DFT results

DD-RSH-CAM predicts that interstitial silver in corundum-type gallium(III) oxide (remark: a lower state may be missing; this method missed its lab check) has a lowest stable charge of 0.00 e.